Computed values

Formula  Symmetry  Functional  B/G  Longitudinal elastic wave velocity (vl) [km/s]  Shear sound velocity [km/s]  Mean sound velocity vm [km/s]  Debye temperature [K]  Minimum lattice thermal conductivity κ_min [W/(m K)]
CuAuSeS3  P21/m  DFT (r2SCAN)  1.70  3.64  2.09  2.32  252  0.58